Within DFT-r2SCAN, the point defect Vac_Cd^× in orthorhombic Cs2CdS2 (Ibam) (50-atom cell) is found to have a M_tot per cell of 2 Bohr magnetons and a maximum local spin moment of 0.262 Bohr magnetons. The point defect Si_Ga in rhombohedral In3GaTeSe3 (R3m) (1 in 4) was studied in rVV10 (remark: doubtful), where its M_tot per cell equals 0.327 Bohr magnetons and its maximum local spin moment equals 0.032 Bohr magnetons. The point defect Ba_Y in hexagonal Y2O3 (P-3m1) (1 in 18) was studied in RS-DDH, where its M_tot per cell equals 1 Bohr magnetons and its maximum local spin moment equals 0.319 Bohr magnetons. Within DFT-PBEsol, the point defect In_V (10-fold site) in orthorhombic SrV3O7 (Pmmn) (1 in 12) is found to have a M_tot per cell of 8 Bohr magnetons and a maximum local spin moment of 0.712 Bohr magnetons. Within DD-RSH-CAM, the point defect Vac_Zn^× in rhombohedral Fr4ZnP2 (R-3m) (28-atom cell) is found to have a M_tot per cell of 2 Bohr magnetons. The point defect Cu_Ag in tetragonal Ti8Co3Ag (P4/mmm) (1 in 4) was studied in DFT-PBEsol (remark: doubtful), where its M_tot per cell equals 2.966 Bohr magnetons. The point defect Br_Se (site 4 of 4) in trigonal InGaSe2 (P3m1) (1 in 16) was studied in rev-vdW-DF2 (remark: doubtful), where its M_tot per cell equals 0.107 Bohr magnetons and its maximum local spin moment equals 0.004 Bohr magnetons. Within DFT-r2SCAN, the point defect Vac_N^× in rhombohedral AgNO3 (R-3c) (30-atom cell) is found to have a M_tot per cell of 1 Bohr magnetons and a maximum local spin moment of 0.282 Bohr magnetons.